Computed values

With DFT-r2SCAN, we obtain for Eu3(PO4)2 (No. 164) a highest magnetic moment on any atom of 6.83 μB, a saturation magnetisation μ_0M_s of 1.39 T and a lowest energy among non-FM spin configurations, referenced to FM of 3 meV per magnetic atom.
With DFT-PBE, we obtain for TiMnFe2Sb2 (No. 25) a highest magnetic moment on any atom of 2.56 μB, a saturation magnetisation μ_0M_s of 0.00 T, an unsigned degree of spin polarisation at E_F of 0.0 % and a lowest energy among non-FM spin configurations, referenced to FM of -56 meV per magnetic atom.
With r²SCAN+U, we obtain for Li5Mn4O10 (No. 5) a highest magnetic moment on any atom of 3.23 μB, a saturation magnetisation μ_0M_s of 0.00 T and a lowest energy among non-FM spin configurations, referenced to FM of -11 meV per magnetic atom.
With DFT-r2SCAN, we obtain for Tm2CuO4 (No. 64) (remark: 4f moments left out) a highest magnetic moment on any atom of 0.50 μB, a saturation magnetisation μ_0M_s of 0.00 T and a lowest energy among non-FM spin configurations, referenced to FM of -105 meV per magnetic atom.
With DFT-r2SCAN, we obtain for Li3NiO3 (P312) a highest magnetic moment on any atom of 1.55 μB, a saturation magnetisation μ_0M_s of 0.00 T and a lowest energy among non-FM spin configurations, referenced to FM of -4 meV per magnetic atom.
Calculations on CaFe2Se4 (No. 66) with DFT-r2SCAN yield a highest magnetic moment on any atom of 3.40 μB and a saturation magnetisation μ_0M_s of 0.00 T.
Calculations on FeNi4Al3 (Im-3m) with DFT-PBE yield a highest magnetic moment on any atom of 2.60 μB, a saturation magnetisation μ_0M_s of 0.00 T, an unsigned degree of spin polarisation at E_F of 0.0 % and a lowest energy among non-FM spin configurations, referenced to FM of -98 meV per magnetic atom.
Calculations on U2TaC3 (No. 166) with BEEF-vdW yield a highest magnetic moment on any atom of 1.00 μB, a saturation magnetisation μ_0M_s of 0.00 T, an unsigned degree of spin polarisation at E_F of 0.0 % and a lowest energy among non-FM spin configurations, referenced to FM of -11 meV per magnetic atom.
With DFT-r2SCAN, we obtain for LiCeMgHg (No. 129) a highest magnetic moment on any atom of 1.06 μB, a saturation magnetisation μ_0M_s of 0.00 T, an unsigned degree of spin polarisation at E_F of 0.0 % and a lowest energy among non-FM spin configurations, referenced to FM of -11 meV per magnetic atom.
With DFT-r2SCAN, we obtain for EuSO4 (No. 88) a highest magnetic moment on any atom of 6.82 μB, a saturation magnetisation μ_0M_s of 1.07 T and a lowest energy among non-FM spin configurations, referenced to FM of 1 meV per magnetic atom.
With DFT-r2SCAN, we obtain for Ba2CuPdO4 (No. 47) a highest magnetic moment on any atom of 0.42 μB, a saturation magnetisation μ_0M_s of 0.00 T, an unsigned degree of spin polarisation at E_F of 0.0 % and a lowest energy among non-FM spin configurations, referenced to FM of -17 meV per magnetic atom.
With DFT-r2SCAN, we obtain for CoTi2Se4 (C2/m) a highest magnetic moment on any atom of 1.84 μB, a saturation magnetisation μ_0M_s of 0.00 T, an unsigned degree of spin polarisation at E_F of 0.0 % and a lowest energy among non-FM spin configurations, referenced to FM of -7 meV per magnetic atom.
With DFT-r2SCAN, we obtain for Cu3AcTc4O12 (No. 204) a highest magnetic moment on any atom of 1.48 μB, a saturation magnetisation μ_0M_s of 0.00 T, an unsigned degree of spin polarisation at E_F of 0.0 % and a lowest energy among non-FM spin configurations, referenced to FM of -41.3 meV per magnetic atom.
With r²SCAN+U, we obtain for K2NbVCl6 (No. 12) a highest magnetic moment on any atom of 2.39 μB, a saturation magnetisation μ_0M_s of 0.00 T and a lowest energy among non-FM spin configurations, referenced to FM of -279 meV per magnetic atom.
With DFT-PBE, we obtain for GdHO (No. 62) a highest magnetic moment on any atom of 6.78 μB, a saturation magnetisation μ_0M_s of 0.00 T and a lowest energy among non-FM spin configurations, referenced to FM of -11 meV per magnetic atom.
Calculations on NiRu3Rh2 (P-62m) with DFT-r2SCAN yield a highest magnetic moment on any atom of 0.28 μB, a saturation magnetisation μ_0M_s of 0.11 T, an unsigned degree of spin polarisation at E_F of 8 % and a lowest energy among non-FM spin configurations, referenced to FM of 5 meV per magnetic atom.